4-atom copper nucleus on the clean monoclinic WO₃(001) surface, lowest form found, unreacted with the surface; HSE06+D3(BJ)//r2SCAN+rVV10 (remark: the same calculation in r2SCAN+rVV10 missed its lab check; the program warned about an electronic state); average adatom–adatom binding energy per atom of the cluster, isolated-adatom reference (positive = attractive) -0.15 eV; per-atom atomization energy of the supported cluster, to free atoms and the bare surface 2.52 eV; energy cost of dividing into two surface-bound clusters with 2 and 2 atoms 0.86 eV
WSe₂ multilayer of 5 layers in AbA CaC AbA BaB AbA order, sites lettered from the bottom, anions in capitals; rev-vdW-DF2 (remark: not checked against measurements; sensitive to the choice of valence shells); interlayer binding energy Eb per interface 22.79 meV/Å²
amorphous Ga-Zn-O with Ga:Zn = 1:5, O atom (bonded to 2 Ga and 1 Zn; 3.98 Å from the defect) at interstitial H (charge -1; as H on metal; nearest metals Zn at 1.7 Å, Zn at 1.8 Å, Zn at 2.9 Å, Zn at 3.0 Å and Ga at 3.1 Å); LAK on r2SCAN geometries (remark: such values missed their lab check; a learned potential made the glass; usually not the lowest form at this charge); oxygen-17 quadrupolar coupling C_Q 4.92 MHz
WS₂, S knock-on, 2H polytype, bonded to 3 W, 168-atom cell at 0 K, at r2SCAN+rVV10's lattice, kicked about 3° off [11-20], 47° from pointing at a bonded neighbour, on a line that passes 0.2 Å from the S atom 3.2 Å ahead, one trajectory after a recoil of 24.8 eV; r2SCAN molecular dynamics; PKA displacement at t = 444.04 fs 3.40 angstrom; PKA displacement at t = 664.99 fs 2.82 angstrom
ordered Hf₀.₅Zr₀.₅O₂ (Pc), aluminum–vacancy defect pair (Al_{Zr}–V_{O}), polar orthorhombic phase, Hf and Zr in alternate (001) planes, charge 0, spin 1/2, on the O site with 2 Hf and 2 Zr at a mean 2.19 Å, about C1 symmetry, nucleus: Hf with 6 O at 2.03 to 2.25 Å, 3.44 Å from the atom with the most spin; PBEsol on HSE06 geometries (remark: hardly checked against measurements for such a metal; the isotropic part lacks core polarization); isotropic hyperfine coupling constant of ¹⁷⁷Hf 18.9 MHz; ¹⁷⁷Hf anisotropic hyperfine parameter b (A∥ = a + 2b) 6.37 MHz
hydroxylated hexagonal La2O3(0001), with 10.0 OH per nm², Zr atom (in C9H24N3Zr; bonded to 3 N, and to 2 O of the surface) of the adsorbed product of the step O-H* + Zr(NEtMe)4 → O-Zr(NEtMe)3* + HNEtMe, coverage 0.83 per nm²; r2SCAN ΔSCF on r2SCAN+rVV10 geometries (remark: its lab check passed, but had no case like this; one of several forms of this termination; the surface is metastable, as it has a lower form; its calibration, in a metal, may not carry over; the product may have lower forms; a little less sure, as it converged slowly; less sure for a transition metal in a compound); Zr 3d5/2 BE (vs. E_vac of the adsorbate-free surface, one-point calibration to experiment) 184.04 eV
amorphous multicomponent oxide with In, Ga and Zn cations in a mole ratio of 2:1:3, In atom (with a share of the trapped electrons; neighbours O at 2.09, 2.22, 2.26, 2.45 and 2.47 Å; nearest metal Zn at 2.65 Å; 5.4 Å from the defect) at an O vacancy holding one H (charge -1; as H on metal; the missing O was bonded to 1 Ga and 3 Zn; nearest metals Ga at 1.8 Å, Zn at 1.9 Å, Zn at 2.5 Å, Zn at 2.9 Å and Zn at 3.3 Å); LAK ΔSCF on r2SCAN geometries (remark: not checked against measurements; a learned potential made the glass; it may ionize in a larger cell; metals trap two of the electrons, and in HSE06 such forms are almost never as stable as charge +1; without the cell's charged background, about 0.2 eV higher per unit of positive charge); EB(In 3d) − ⟨EB(In 3d, defect-free film)⟩ -1.15 eV
amorphous In-Ga oxide (In:Ga = 1:2), O atom (neighbours Ga at 1.82 Å (which has 4 O), In at 2.06 Å (5 O), In at 2.12 Å (6 O)), defect-free, quenched sample 6; r²SCAN (remark: not checked against measurements; a learned potential made the glass); initial-state ΔBE(O 1s) vs. the O mean in the defect-free film -0.13 eV
antipolar orthorhombic HfO₂ (Pbca) with 6.25% of the cations replaced by Al and 3.12% of the anions by H, stress-free, one quasi-random Hf30Al2O62H2 cell; GGA-PBEsol (remark: not checked against measurements); shortest lattice parameter of the pseudocubic cell 4.973 angstrom; middle pseudocubic lattice parameter 5.011 angstrom; longest pseudocubic axis 5.186 angstrom
Na₂Si₂O₅ in non-crystalline form, one H2 molecule, at one cell's lowest site, centred 2.57 Å from the nearest atom of the undisturbed glass, closest contact H to Na 2.51 Å; r2SCAN+rVV10 (remark: not checked against measurements; a learned potential made the glass); dissolution energy (referenced to the free gas, negative if favorable) -0.18 eV; zero-point energy correction to the solution energy 0.08 eV
amorphous multicomponent oxide with In, Ga and Zn cations in a mole ratio of 3:1:2, O atom (bonded to 1 In, 1 Ga and 2 Zn; 2.91 Å from the defect) at an O vacancy (charge +2; the missing O was bonded to 2 In, 1 Ga and 1 Zn; nearest metals In at 2.0 Å, Ga at 2.1 Å, In at 2.6 Å, Zn at 2.8 Å and Zn at 3.2 Å); LAK on r2SCAN geometries (remark: such values missed their lab check; a learned potential made the glass; includes a lasting rearrangement of the glass); oxygen-17 quadrupolar coupling C_Q 3.40 MHz
H solute at a Σ7 (111) twist boundary in fcc Cu, most stable interstitial site, one solute atom per 1.16 nm²; r²SCAN (remark: this method missed its lab check); E_seg relative to an interstitial site in bulk Cu (negative if bound) -0.16 eV
hexagonal Ta₂AlC (P6₃/mmc), silver dopant on an aluminum site; r²SCAN; Ag magnetic moment 0 Bohr magnetons; relaxation volume 3.5 Å^3; shortest silver-tantalum distance 2.88 angstrom; shortest silver-aluminum distance 3.01 angstrom
hydroxylated wurtzite ZnO(101̄0) with 3.0 terminal OH, 3.0 bridging OH and 3.0 H₂O per nm², C atom (in C5H7O2; bonded to 3 H and C; one of 2 alike) of reacted acetylacetone (enol) (split into C5H7O2 (on Zn) and H (on O)), coverage 0.75 per nm²; r2SCAN ΔSCF on r2SCAN+rVV10 geometries (remark: not checked against measurements; other products may be lower); C 1s chemical shift relative to C bonded to 3 H and C in gas-phase Hacac, mean of 2 such atoms -1.06 eV; initial-state part of the C 1s shift (relative to C bonded to 3 H and C in gaseous Hacac, a mean over 2 such atoms) 0.06 eV; final-state (screening) part of the C 1s shift (relative to C bonded to 3 H and C in gaseous Hacac, a mean over 2 such atoms) -1.12 eV
rutile-type TiO₂ with 2 In and 1 W substituted on the Ti sublattice per 16-formula-unit cell, lowest arrangement found, stress-free, space group P1, the ideal rutile cell's axes a ≤ b; r2SCAN+rVV10 (remark: not checked against measurements; the rutile cell can't hold a distortion that may lower it; undoped rutile TiO2 comes out much too soft; includes local shifts around the defects); average a-axis polar displacement of titanium atoms 0.029 angstrom; b component of the average Ti polar displacement 0.030 angstrom; mean Ti polar displacement ⟨uc⟩ 0.022 angstrom; ionic polarization P_ion (nominal charges) 8.9 μC cm⁻²
tetragonal ordered Ga₀.₅Al₀.₅Sb (P4̄m2), manganese interstitial defect, an ordered alloy; DD-RSH-CAM (remark: a lower state may be missing; spin-orbit coupling matters here, and is left out; less sure for a partly filled d or f shell; this method missed its lab check); (+2/+1) double donor level above the valence band 0.71 eV; (+2/+1) double donor level below the conduction band 0.45 eV
single oxygen vacancy near the interface between (100)-oriented orthorhombic HfO₂ and the amorphous SiO₂ beneath it, 4.4 Å into the amorphous SiO2 from interface 1, at a site bonded to 2 Si; r²SCAN (remark: one site in one model; shallow levels aren't counted); q_stable at EF = E_VBM of orthorhombic HfO₂ 2 e; lowest-energy charge state with the Fermi level at the conduction-band minimum of orthorhombic HfO₂ 0.00 e
h-BN-like Al₀.₇₅Sc₀.₂₅N with 6.25% Zr and 2.08% compensating vacancies on the cation sublattice, constrained to be planar, clamped to the wurtzite phase's (0001) plane at -3% biaxial strain, one quasi-random Al32Sc12Zr3N48 cell; r2SCAN+rVV10 (remark: not checked against measurements); energy referenced to the wurtzite film 390.4 meV per formula unit
amorphous HfO2 with 6.7 OH per nm², surface Hf atom (bonded to 6 O, and to O of the adsorbate; 1.5 Å below the adsorbate-free surface's top heavy atom) beside intact adsorbed HCHO, coverage 0.84 per nm²; HSE06 ΔSCF on r2SCAN+rVV10 geometries (remark: its lab check passed, but had no case like this; one small patch, and a learned potential made the glass; at best metastable, as a reacted form is lower; a bond of the surface opens; less sure for a transition metal in a compound); Hf 4f7/2 core-level shift with respect to the substrate line 0.95 eV
wurtzite AlN (P63mc), Si on Al's site next to Zr on Al's site, charge 0, spin 1, about C1 symmetry, nucleus: Zr with 5 N at 2.12 to 2.67 Å, part of the defect and with the most spin; PBEsol on HSE06 geometries (remark: hardly checked against measurements for such a metal; much of the isotropic part may be the PAW potential's error; the isotropic part is numerically unsure by about 3 MHz; the orbital term is left out, and may be large; the isotropic part lacks core polarization); ⁹¹Zr Fermi contact term A_iso 47.5 MHz
bare Ru(0001), band of the scissor of CH2 bonded to C and three Ru (2 modes per cell) at the reacting site after the step ZnEt* → Zn* + Et* (earlier: ZnEt2 dissociates at its bond to Et), 1.0 nm² cell; GGA-PBEsol (remark: such values missed their lab check in r2SCAN+rVV10; the product may have lower forms); harmonic vibrational frequency (intensity-weighted average) 1073 cm-1
the gas-phase ligand exchange WH2(O)Cl2 + BH3 → WH3(O)Cl + BH2Cl; PW6B95-D3(BJ)//ωB97X-D3(BJ) (remark: not checked against measurements); enthalpy change from reactants to products at 298 K 3.7 kJ mol⁻¹
(111)-oriented TiN with one NH on every N site of the next growth layer, surface N atom (bonded to H, and to C of the adsorbate; accepting 2 H bonds from N; 2.0 Å above the adsorbate-free surface's top heavy atom) beside reacted CO2 (turned into CHNO2 (with NH from the slab, on Ti)), coverage 1.08 per nm²; r2SCAN ΔSCF on r2SCAN+rVV10 geometries (remark: its lab check passed, but had no case like this; an idealized termination; other products may be lower); N 1s initial-state shift vs. the substrate line -1.51 eV
θ-Al₂O₃ (C2/m), nitrogen dopant on an oxygen site, charge +2, at a 3-fold site of O, C1 symmetry, local vibrational mode: the only one, mainly a stretch of O-N; PBEsol at r2SCAN's lattice (remark: its lab check passed, but had no case like this); vibrational frequency in the harmonic approximation 1055 cm-1